| formula | case | theory | remark | result |
|---|---|---|---|---|
| a-HfO2 slab with 6.7 surface OH per nm² | reaction Hf(NEtMe)4 → HfC12H32N4(H)* (in which the surface's O-H bond parts, with what it took from the surface in brackets; Hf(NEtMe)4 = tetrakis(ethylmethylamido)hafnium) at a full inhibitor layer of butanethiol (bound by BuSH + OH* → C4H9S* + H2O; 3.3 per nm²), 1.19 nm² slab cell, gas phase at 10 Pa | transition-state theory on HSE06-D3(BJ)//r2SCAN+rVV10 | not checked against measurements; from a constrained structure, not a true saddle; one patch of a glass that a learned potential made; the top may be a constrained point on the way into the layer; with estimated vibrations | common logarithm of the rate coefficient for the reverse process (per second) at 250 °C 1.1 |
| Cu2O(100) with 5.6 bridging OH per nm² (a model of copper's native oxide), carrying the product of O-H* + RuCpEt(CO)2 → O-RuEt(CO)2* + CpH | reaction RuEt(CO)2* + H2 → RuH(CO)2* + C2H6, 1.43 nm² slab cell, gas phase at 10 Pa | transition-state theory on optB88-vdW//r2SCAN+rVV10 | not checked against measurements; a higher saddle may lie on the way; its electronic state is in doubt; the path was followed in a higher electronic state; the precursor's own reaction is doubtful | common logarithm of the rate coefficient for the reverse process (per second) at 250 °C 4.0 |
| clean W(110) surface | reaction CH3S* → CH3* + S* at a full inhibitor layer of methanethiol (bound by MeSH → CH3S* + ½ H2; 8.1 per nm²), surface cell area 1.48 nm² | transition-state theory on optB88-vdW//r2SCAN+rVV10 | r2SCAN+rVV10 missed its lab check on layers' densities and losses; a higher saddle may lie on the way; other bonds change too; the products may lie far above their lowest places; with estimated vibrations | common logarithm of the rate coefficient for the reverse process (per second) at 250 °C 6.5 |
| clean Pt(111) surface | reaction HfCl4 → HfCl3* + Cl* at a full inhibitor layer of aniline (bound by aniline → aniline*; 1.8 per nm²), 1.67 nm² slab cell, gas phase at 10 Pa | transition-state theory on r2SCAN+rVV10 | not checked against measurements; from a constrained structure, not a true saddle; the top may be a constrained point on the way into the layer; with estimated vibrations | common logarithm of the rate coefficient for the reverse process (per second) at 250 °C 2.8 |
| clean TiN (100) facet | reaction Si2Cl6 → Si(SiCl3)Cl2* + Cl* at a full inhibitor layer of butanethiol (bound by BuSH → C4H9S* + ½ H2; 5.6 per nm²), less one molecule per cell,, 1.78 nm² slab cell, gas phase at 10 Pa | transition-state theory on rev-vdW-DF2//r2SCAN+rVV10 | not checked against measurements; a product has no bond to the surface, and might desorb; from a constrained structure, not a true saddle; includes a rearrangement of the surface; other bonds change too; the inhibitors move aside, over an unknown barrier; the reference layer relaxed to a lower form; the top may be a constrained point on the way into the layer; with estimated vibrations | common logarithm of the rate coefficient for the reverse process (per second) at 400 °C 5.2 |
| dried amorphous SiO2 surface exposing strained Si sites (free OH density 1.4 nm⁻²) | reaction Ru(EtCp)2 → RuC14H17* + H* (Ru(EtCp)2 = bis(ethylcyclopentadienyl)ruthenium) at a full inhibitor layer of aniline (bound by aniline → C6H6N* + H*; 1.4 per nm²), less one molecule per cell,, 1.45 nm² slab cell, gas phase at 10 Pa | transition-state theory on optB88-vdW//r2SCAN+rVV10 | not checked against measurements; an unconfirmed saddle; one patch of a glass that a learned potential made; the slab has a lower form; with estimated vibrations | common logarithm of the rate coefficient for the reverse process (per second) at 250 °C -2.4; log10 of the reaction probability per surface collision at 250 °C -2.3 |
| bare Mo(110) | reaction C2H5S* → C2H5* + S* at a full inhibitor layer of ethanethiol (bound by EtSH → C2H5S* + ½ H2; 5.9 per nm²), 1.54 nm² cell | transition-state theory on r2SCAN+rVV10 | this method missed its lab check on layers' densities and losses; the products may lie far above their lowest places; with estimated vibrations | common logarithm of the rate coefficient for the reverse process (per second) at 250 °C 8.5 |
| Si(100)-(2×1), with one H on each dimer atom, carrying the product of Mo(MeCp)(CO)2(NO) → Mo(MeCp)(CO)(NO)* + CO | reaction MoH(MeCp)(CO)(NO)* + H2 → MoH2(CO)(NO)* + MeCpH, 1.18 nm² slab cell, gas phase at 10 Pa | transition-state theory on r2SCAN+rVV10 | not checked against measurements; a lower path may exist; other bonds change too | common logarithm of the rate coefficient for the reverse process (per second) at 250 °C 12.5 |
| a-Al2O3 slab with 7.2 surface OH per nm² | reaction O-H* + MoCl5 → O-MoCl4* + HCl at a full inhibitor layer of acetylacetone (enol) (bound by Hacac + OH* → C5H7O2* + H2O; 3.6 per nm²), less one molecule per cell,, 1.11 nm² slab cell, gas phase at 10 Pa | transition-state theory on rev-vdW-DF2//r2SCAN+rVV10 | not checked against measurements; a product has no bond to the surface, and might desorb; a surface atom is drawn up, over an unknown barrier; from a constrained structure, not a true saddle; one patch of a glass that a learned potential made; the slab has a lower form; the top may be a constrained point on the way into the layer; with estimated vibrations | common logarithm of the rate coefficient for the reverse process (per second) at 400 °C 2.6 |
| clean Ru(0001) surface | reaction Ir(MeCp)(chd) → Ir(chd)* + MeCp* (Ir(MeCp)(chd) = (1,3-cyclohexadiene)(methylcyclopentadienyl)iridium), 1.01 nm² slab cell, gas phase at 10 Pa | transition-state theory on optB88-vdW//r2SCAN+rVV10 | r2SCAN+rVV10 missed its lab check on sticking probabilities; a higher saddle may lie on the way; crowded by its periodic images | common logarithm of the rate coefficient for the reverse process (per second) at 250 °C 4.9; log10 of the reaction probability per surface collision at 250 °C 0.0 |
| β-Si3N4(0001) with 6.0 Si-H and 6.0 NH per nm² | reaction Si-H* + MoCl5 → Si-Cl* + MoHCl4, 1.50 nm² cell, gas at 10 Pa | transition-state theory on HSE06-D3(BJ)//r2SCAN+rVV10 | r2SCAN+rVV10 missed its lab check on sticking probabilities; with estimated vibrations | common logarithm of the rate coefficient for the reverse process (per second) at 250 °C 2.3; log10 of the reaction probability per surface collision at 250 °C -5.5 |
| clean Cu(111) surface | reaction RuO4 → RuO3* + O* at a full inhibitor layer of butanethiol (bound by BuSH → C4H9S* + ½ H2; 6.1 per nm²), 1.48 nm² slab cell, gas phase at 10 Pa | transition-state theory on r2SCAN+rVV10 | not checked against measurements; from a constrained structure, not a true saddle; includes a rearrangement of the surface; the inhibitors move aside, over an unknown barrier; the top may be a constrained point on the way into the layer; the top of the way in, as none of the reaction's own was located; with estimated vibrations | common logarithm of the rate coefficient for the reverse process (per second) at 250 °C -9.1 |
| AlN(0001) terminated by 75% Al-NH2 and 25% Al-NH3, following the surface step N-H(s) + MoO2Br2 → N-MoO2Br(s) + HBr | reaction MoO2Br* + H2 → MoHO2* + HBr, 1.00 nm² slab cell, gas phase at 10 Pa | transition-state theory on rev-vdW-DF2//r2SCAN+rVV10 | not checked against measurements; an unconfirmed saddle; the adsorbed by-product has given its proton to another atom; the polar slab has an unscreened field; the precursor's own reaction is doubtful; with estimated vibrations | common logarithm of the rate coefficient for the reverse process (per second) at 250 °C 11.8 |
| fully H-covered 4H-SiC(0001) with one adatom on each top Si site | reaction Mo(PhEt)2 → Mo(PhEt)* + PhEt (Mo(PhEt)2 = bis(ethylbenzene)molybdenum), 0.98 nm² slab cell, gas phase at 10 Pa | transition-state theory on rev-vdW-DF2//r2SCAN+rVV10 | this method missed its lab check on sticking probabilities; a lower path may exist; on the hexagonally stacked one of this polytype's two terraces | common logarithm of the rate coefficient for the reverse process (per second) at 250 °C 9.5 |
| hydroxylated ZrO2(-111) in the monoclinic phase, with 4.5 bridging OH/nm² | reaction MoCl5 → MoCl4* + Cl* at a full inhibitor layer of butanal (bound by butanal + H* → C4H9O*; 3.0 per nm²), less one molecule per cell,, 1.33 nm² slab cell, gas phase at 10 Pa | transition-state theory on rev-vdW-DF2//r2SCAN+rVV10 | not checked against measurements; an unconfirmed saddle; in the adsorbed product the ligand only bridges to the surface; other bonds change too; the true top may be higher; with estimated vibrations | common logarithm of the rate coefficient for the reverse process (per second) at 400 °C 8.5 |
| bare CoSi2(111), ending in a Si-Co-Si trilayer | reaction MoCl5 → MoCl4* + Cl* at a full inhibitor layer of (dimethylamino)trimethylsilane (bound by SiMe3(NMe2) → SiC5H14N* + H*; 2.7 per nm²), 1.10 nm² cell, gas at 10 Pa | transition-state theory on optB88-vdW//r2SCAN+rVV10 | not checked against measurements; from a constrained structure, not a true saddle; includes a rearrangement of the surface; other bonds change too; the inhibitors move aside, over an unknown barrier; the top may be a constrained point on the way into the layer; with estimated vibrations | common logarithm of the rate coefficient for the reverse process (per second) at 400 °C 2.6 |
| amorphous WO3 with 4.1 OH per nm² (a model of tungsten's native oxide), carrying the product of O-H* + Ru(EtCp)(NC4H4) → O-Ru(EtCp)* + pyrrole | reaction Ru(EtCp)* + H2 → RuH* + EtCpH, 1.46 nm² cell, gas at 10 Pa | transition-state theory on HSE06-D3(BJ)//r2SCAN+rVV10 | not checked against measurements; a lower path may exist; one patch of a glass that a learned potential made; the reference surface relaxed to a lower form; with estimated vibrations | common logarithm of the rate coefficient for the reverse process (per second) at 250 °C 7.6 |
| hydroxylated (0001) surface of wurtzite ZnO with 5.6 bridging OH groups per nm² | reaction MoCl5 → MoCl3* + Cl* + Cl* (in which further bonds part too), 1.08 nm² slab cell, gas phase at 10 Pa | transition-state theory on optB88-vdW//r2SCAN+rVV10 | r2SCAN+rVV10 missed its lab check on sticking probabilities; a lower path may exist; other bonds change too; the polar slab has an unscreened field | common logarithm of the rate coefficient for the reverse process (per second) at 250 °C -0.9; log10 of the reaction probability per surface collision at 250 °C 0.0 |
| bare W-terminated WC(0001) | reaction Ru(EtCp)2 → C14H17Ru* + H* (by C-H scission; Ru(EtCp)2 = bis(ethylcyclopentadienyl)ruthenium) at a full inhibitor layer of (dimethylamino)trimethylsilane (bound by SiMe3(NMe2) → SiC4H12N* + CH3*; 1.1 per nm²), 0.88 nm² slab cell, gas phase at 10 Pa | transition-state theory on optB88-vdW//r2SCAN+rVV10 | not checked against measurements; an unconfirmed saddle; with estimated vibrations | common logarithm of the rate coefficient for the reverse process (per second) at 250 °C 4.0; log10 of the reaction probability per surface collision at 250 °C -0.3 |